Calculated properties

silanol-terminated SiO2 (α-cristobalite, (101) face) with 4.9 single ≡Si–OH sites per nm², Hf atom (in a molecule with no bond to the surface; bonded to 4 N) of intact adsorbed Hf(NEt2)4, θ = 0.61 nm⁻² by HSE06 ΔSCF on r2SCAN+rVV10 geometries (remark: its lab check passed, but had no case like this; its calibration, in a metal, may not carry over; at best metastable, as a reacted form is lower; less sure for a transition metal in a compound) => Hf 4f7/2 core-level binding energy (CLBE, from the surface's pre-adsorption vacuum level, aligned to one measured peak) 20.66 eV
a-Si3N4 with 4.3 NH2/nm² and 4.3 NH/nm², reaction N-H* + HfCp(NMe2)3 → N-Hf(C5H5)(NMe2)2* + HNMe2 (HfCp(NMe2)3 = (cyclopentadienyl)tris(dimethylamido)hafnium) at a full inhibitor layer of butanal (bound by butanal → C4H8O*; 0.9 per nm²), 1.16 nm² supercell by ωB97M-V//r2SCAN+rVV10 (remark: not checked against measurements; its edge-sharing tetrahedra may be unusually reactive; one patch of a glass that a learned potential made; the slab has a lower form) => ETS − E(separated reactants) -0.49 eV, barrier height measured from the adsorbed state 0.88 eV, shift of the transition-state energy by the inhibitor, inhibited less uninhibited surface, each at its best site 0.05 eV, adsorbed-product state energy with respect to the isolated reactants -1.26 eV, reaction energy from the separated reactants to the separated products -0.87 eV
N_O defect in melt-quenched amorphous InGaZnO4 (quench rate: 270 K/ps), O site, original bond lengths 1.82 Å (Ga), 2.14 Å (In), 2.32 Å (In) by DFT (r2SCAN) (remark: a learned potential made the glass; not checked against measurements, and a related check on crystals missed; a single hole may be bound too weakly; one site in one model) => correlation energy U -0.50 eV
gas-phase reaction MoCl4(thf)2 → MoCl4(thf) + THF, thf: tetrahydrofuran by a collision-limit estimate on r2SCAN-D4//PBE0-D3(BJ) (remark: not checked against measurements; at the collision or kT/h limit) => log₁₀ of the upper-bound high-pressure-limit rate coefficient in s⁻¹ at 200 °C 13.0
hcp Ru(0001) / D022 Al3Ti(112) junction, bottom-up sequence, lattice matching 13:3 (surface cells), largest strain 2%, in-plane rotation of close-packed rows 21° per successive crystal by LAK + Landauer transport (remark: the same calculation in r2SCAN missed its lab check on sharp joins of pure metals; an idealized interface) => specific resistance 1.62 fΩ m², mean probability of electron backscattering into the lower Ru for incidence from that side 79.7 %, average reflection probability of electrons arriving from the overlying Al3Ti 32.9 %, Landauer–Büttiker conductance per unit area 0.3465 ×10¹⁵ S/m²
glassy Al2O3, reaction Al-O + CH3OH → Al-OCH3 + H-O of one molecule with one Al-O bond, for cleavage of one 2.08 Å bond selected for a low transition-state energy, where the attacked Al has 5 O neighbors and the departing O has 3 Al neighbors, with angles of 88° and 125° to the bond at that O by PBE0-D3(BJ) on r2SCAN+rVV10 geometries (remark: a learned potential made the glass) => calculated Γ-point band gap of the cell before the molecule is introduced 6.23 eV, calculated Eg(Γ) of the cell in the reactant complex 6.42 eV
amorphous In-Ga mixed oxide with a molar In-to-Ga ratio of 2:1, O atom (bonded to 1 In and 3 Ga at 1.96 to 2.28 Å), melt-quench model no. 1, without defects by HSE06 on r2SCAN geometries (remark: such values missed their lab check; a learned potential made the glass; the sign means little, as η is near 1) => C_Q (e²qQ/h) of ¹⁷O -1.97 MHz
H⁻ formation from gaseous BH3(PH3) by electron-induced ion-pair dissociation, leaving BH2(PH3)⁺ by r2SCAN-D4//ωB97X-D3(BJ) (remark: not checked against measurements) => thermodynamic threshold energy at 0 K 9.99 eV
the reaction cyclo[C(CHC)CHCHCHCH]* + O* → cyclo[C(CC)CHCHCHCH]* + OH* on Mo(110) by harmonic transition-state theory on optB88-vdW//rev-vdW-DF2 (remark: the same calculation in rev-vdW-DF2 missed its lab check on barriers) => log10 of the forward rate constant in site⁻¹ s⁻¹ at 200 °C and unit coverages -6.1, log10 of the forward rate constant in site⁻¹ s⁻¹ at 300 °C and unit coverages -2.7, log10 of the forward rate constant in site⁻¹ s⁻¹ at 400 °C and unit coverages -0.2, log10(k_rev/s⁻¹) at 300 °C, per site at unit coverages 5.6
zinc-blende GaP (space group F-43m), Ta on Ga's site, neutral, 2 unpaired electrons by DFT (r2SCAN) => Ta displacement from the ideal lattice site 0.00 Å
an extra Al atom in amorphous Y2Si2O7, charge +3, mean over cells' lowest sites by DFT (r2SCAN) (remark: a learned potential made the glass) => QTAIM charge of Al 2.59 e, net spin magnetization 0 Bohr magnetons
bare cobalt(0001), H2O adsorbed on a full inhibitor layer of bis(dimethylamino)dimethylsilane (bound by SiMe2(NMe2)2 → SiC6H17N2* + ½ H2; 0.7 per nm²), 1.47 nm² supercell by transition-state theory on rev-vdW-DF2//r2SCAN+rVV10 (remark: r2SCAN+rVV10 missed its lab check on layers' densities and losses) => Arrhenius activation energy of molecular desorption at 250 °C 0.29 eV, decadic logarithm of the molecular desorption rate constant in s⁻¹ at 150 °C 11.5, decadic logarithm of the molecular desorption rate constant in s⁻¹ at 250 °C 12.2, decadic logarithm of the molecular desorption rate constant in s⁻¹ at 350 °C 12.6, decadic logarithm of the molecular desorption rate constant in s⁻¹ at 450 °C 12.9
CCHCHCO_ads on tungsten (110) by rev-vdW-DF2 => net QTAIM charge on the adsorbate -2.11 e, ΔΦ upon adsorption (1 adsorbate per 1.14 nm²) -0.33 eV, highest adsorbate normal-mode frequency (harmonic approximation) 3058 cm-1
otherwise H-covered Si(001)-2×1, reaction AsH2* + H* → AsH* + H2(g) (elimination from an adsorbed fragment; the group's H leaves with the other site's H, and its As atom bonds to that site) at the two atoms of one dimer (Si-AsH2 and Si-H), 2.36 nm² cell by transition-state theory on rev-vdW-DF2//r2SCAN+rVV10 (remark: not checked against measurements; a structure isn't fully relaxed) => log10 of the rate constant in s⁻¹ at 400 °C -2.0, log10 of the rate constant in s⁻¹ at 600 °C 1.9, log10 of the rate constant in s⁻¹ at 800 °C 4.3, log10 of the rate constant in s⁻¹ at 1000 °C 6.0
Cl⁻ formation from gaseous GeClBr by electron-induced ion-pair dissociation, leaving GeBr⁺ by ωB97M-V//ωB97X-D3(BJ) (remark: not checked against measurements) => thermodynamic threshold energy at 0 K 7.69 eV
monoclinic HfO2 (space group P21/c), Ti on Hf's site, charge -1, spin 1/2, about C1 symmetry, nucleus: O with 1 Ti at 2.03 Å and 2 Hf at 2.03 to 2.09 Å, 2.03 Å from the atom with the most spin by DD-PBE0 on HSE06 geometries => isotropic hyperfine parameter a for ¹⁷O 4.35 MHz, anisotropic ¹⁷O hyperfine coupling constant b (A∥ = a + 2b) -1.92 MHz, nuclear quadrupole coupling constant of ¹⁷O -1.09 MHz, N↑ − N↓ in the atom's Voronoi cell 0.014 electrons
C (space group Fd-3m, No. 227), Gd_{C} by r2SCAN with HSE06 band edges (remark: not converged with the cell's size; the host's gap may be too narrow; this method missed its lab check; 4f levels left out) => donor level (+/0) above Ev 1.41 eV, donor level (+/0) below Ec 3.89 eV, acceptor level (0/-) above Ev 2.48 eV, acceptor level (0/-) below Ec 2.82 eV
O vacancy close to the Si(110)/SiO2 interface, d = 5.5 Å from interface 2 into a-SiO2, local coordination 2 × Si by hybrid DFT (HSE06) (remark: one site in one model; one charge is only metastable; not converged with the cell's size; this method missed its lab check) => Fermi level above the amorphous SiO2 VBM at which charge states +2 and 0 have equal formation energy 2.74 eV, trap level (+2/0) below EC of a-SiO2 4.73 eV
ZrO2:Sm (18.8 cat%) in the monoclinic P21/c phase with compensating V_O on 4.69% of sites, fully relaxed Zr26Sm6O61 supercell, one special quasi-random structure by r2SCAN+rVV10 => εr^S (static, mean) 19.5, minimum principal static dielectric constant (clamped, constant strain) 17.2, intermediate principal clamped static permittivity ε^S 20.1, largest principal static εr at constant strain 21.3
Li2RhGa (space group F-43m, No. 216), crystal structure from r2SCAN by DFT-PBEsol => product of bulk resistivity and electron mean free path, ρ₀λ, for constant mean free path 9.56 ×10⁻¹⁶ Ω m²
single N atom inserted into amorphous Ru50Ta50, no ZPVE, mean of per-cell values by RPBE on rescaled r2SCAN geometries (remark: not checked against measurements; for H in metallic glasses such barriers are mostly above the measured ones; a learned potential made the glass) => activation energy Qp for permeation from gaseous N2 on a per-atom basis 0.23 eV, activation energy for diffusion 1.64 eV
amorphous Ta2O5 with 4.7 OH per nm², reaction O-H* + HfCp2Me2 → O-Hf(C5H5)Me2* + CpH (HfCp2Me2 = bis(cyclopentadienyl)dimethylhafnium), 1.27 nm² cell by rev-vdW-DF2//r2SCAN+rVV10 (remark: r2SCAN+rVV10 missed its lab check on barriers; one patch of a glass that a learned potential made; the slab has a lower form) => barrier height measured from the adsorbed state 1.33 eV, ETS − E(separated reactants) 0.18 eV
the gas-phase reaction TaO(OiPr)3 → TaO(OH)(OiPr)2 + propene by r2SCAN-D4//PBE0-D3(BJ) (remark: not checked against measurements) => reaction enthalpy ΔHr at T = 298 K 75.7 kJ mol⁻¹
gaseous Ga(vinyl), name: vinylgallium by ωB97M-V without VV10//ωB97X-D3(BJ) => permanent electric dipole moment 0.47 D